Computed values

near-interface carbon interstitial in SiO₂/4H-SiC(1-100), 5.1 Å into the amorphous SiO2 from interface 2, bonded to 1 O + 1 Si at charge +2, bonded to 1 O + 2 Si at charge -2 | TASK (remark: one site in one model; shallow levels aren't counted; includes a wider rearrangement of the stack; the defect moves or rebonds away from this site) | trap charge state in equilibrium with E_F at E_v of 4H-SiC 2 e | q at E_F = E_CBM (4H-SiC) 0.00 e